GGA-PBEsol gives a neutral Zr-on-Ti antisite (site 1 of 3) in ZrTi3NbN5 (R3m) (40-atom cell, from the pure elements) a formation enthalpy of 0.2 eV.